r2SCAN meta-GGA predicts that TiCo4Al (F-43m) has an enthalpy of formation of -0.15 eV/atom.